Simulation summary

We ran GGA-PBEsol on monoclinic aluminum tantalate in Pc and found that its energy relative to the Pnc2 structure is -7.660 meV/atom.